Simulation summary

Si₂Ge₃C (Imm2, orthorhombic) (biaxially strained by -0.5% in the (001) plane) was studied in PBEsol, where its average DOS within approximately ±0.2 eV of the Fermi level equals 0.051 states/eV per atom, its strain energy E_s equals 0.509 meV per atom and its direction-averaged in-plane stress σ_ip (positive for tension) equals -0.907 GPa.

Within mTASK, dicalcium cuprate (Immm, orthorhombic) ([100] axis strained by -3%, remaining dimensions unchanged) is found to have an average DOS within approximately ±0.2 eV of the Fermi level of 0.105 states/eV per atom.

Within optB88-vdW, MgCuAl (Imma, orthorhombic) (at 15 GPa) is found to have an average DOS within approximately ±0.2 eV of the Fermi level of 0.205 states/eV per atom.

LaPdZnSi2 (I-4m2) was studied in PBEsol, where its average DOS within approximately ±0.2 eV of the Fermi level equals 0.248 states/eV per atom, its Voigt–Reuss–Hill shear modulus equals 69.65 GPa, its aggregate Young's modulus Y (VRH) equals 174.8 GPa, its C11 equals 197.9 GPa, its C12 equals 63.53 GPa and its C13 equals 87.15 GPa.

Within LDA, Nb₃Mo₅ (P4̄m2, tetragonal) is found to have an average DOS within approximately ±0.2 eV of the Fermi level of 0.559 states/eV per atom.

Within TM, ZrTi₃Cu₄ (P4mm, tetragonal) is found to have an average DOS within approximately ±0.2 eV of the Fermi level of 0.631 states/eV per atom.

Within SG4, HfPS (P4/nmm, tetragonal) is found to have an average DOS within approximately ±0.2 eV of the Fermi level of 0.285 states/eV per atom, a Voigt–Reuss–Hill shear modulus of 63.92 GPa, an aggregate Young's modulus Y (VRH) of 166.6 GPa, a C11 of 197.6 GPa, a C12 of 114.7 GPa and a C13 of 107.3 GPa.

Sc2ZrCu3 (P4/mmm) was studied in PBEsol, where its average DOS within approximately ±0.2 eV of the Fermi level equals 0.941 states/eV per atom, its Voigt–Reuss–Hill shear modulus equals 35.29 GPa, its aggregate Young's modulus Y (VRH) equals 95.34 GPa, its C11 equals 129.6 GPa, its C12 equals 97.60 GPa and its C13 equals 89.25 GPa.

InBPSb (Pmm2, orthorhombic) was studied in r²SCAN+D4, where its average DOS within approximately ±0.2 eV of the Fermi level equals 0.205 states/eV per atom.

Hf3Au2 (I4/mmm) was studied in optB86b-vdW, where its average DOS within approximately ±0.2 eV of the Fermi level equals 1.042 states/eV per atom.

Within HSE06, Ta4Nb3 (P6/mmm) is found to have an average DOS within approximately ±0.2 eV of the Fermi level of 0.684 states/eV per atom.

Sc₄SbS₄ (I4/m, tetragonal) was studied in optB86b-vdW, where its average DOS within approximately ±0.2 eV of the Fermi level equals 0.295 states/eV per atom.

SrHg2Ga2 (I4/mmm) was studied in PBEsol, where its average DOS within approximately ±0.2 eV of the Fermi level equals 0.372 states/eV per atom.

Within HSEsol, Ti2In (Cmcm) is found to have an average DOS within approximately ±0.2 eV of the Fermi level of 0.500 states/eV per atom.

Within HSE06, Zn₃Ge (Pm3̄m, cubic) (lattice parameters set to Cu₃Ge values) is found to have an average DOS within approximately ±0.2 eV of the Fermi level of 0.223 states/eV per atom and a mean Fermi speed of 16.09 10⁵ m/s.

Ta3Pt (Pm-3n) was studied in r²SCAN+rVV10, where its average DOS within approximately ±0.2 eV of the Fermi level equals 1.174 states/eV per atom.

Within vdW-DF-C09, Hg₂Ga₂S₃Se (Cm, monoclinic) (lattice parameters set to In₂Ga₂S₃Se values) is found to have an average DOS within approximately ±0.2 eV of the Fermi level of 0.434 states/eV per atom.

InAg₂Bi (Pmmn, orthorhombic) was studied in r2SCAN, where its average DOS within approximately ±0.2 eV of the Fermi level equals 0.395 states/eV per atom.

Ca6PtAg (Amm2) was studied in PBEsol, where its average DOS within approximately ±0.2 eV of the Fermi level equals 0.790 states/eV per atom.

Within LDA, CoIrGe₂ (Pmn2₁, orthorhombic) (under uniaxial strain of -2% in the [010] direction) is found to have an average DOS within approximately ±0.2 eV of the Fermi level of 0.740 states/eV per atom.

Within HSE06, ZrNbV4 (F-43m) (on the lattice of TaNbV4) is found to have an average DOS within approximately ±0.2 eV of the Fermi level of 1.381 states/eV per atom.

Within PBEsol, CrAl₃ (I4/mmm, tetragonal) (remark: not the ground state) is found to have an average DOS within approximately ±0.2 eV of the Fermi level of 0.526 states/eV per atom, a mean Fermi speed of 2.085 10⁵ m/s, a near-E_F spin polarization of 63.91 % and a largest atomic spin magnetic moment of 1.116 μ_B.

Zr₄RuRh (P4/mmm, tetragonal) was studied in LDA (VWN), where its average DOS within approximately ±0.2 eV of the Fermi level equals 0.829 states/eV per atom.

NiAs-type niobium monosulfide (biaxially strained by -1.5% in the (101̄0) plane) was studied in PBEsol, where its average DOS within approximately ±0.2 eV of the Fermi level equals 0.614 states/eV per atom, its mean Fermi speed equals 5.424 10⁵ m/s, its strain energy E_s equals 6.025 meV per atom and its direction-averaged in-plane stress σ_ip (positive for tension) equals -4.721 GPa.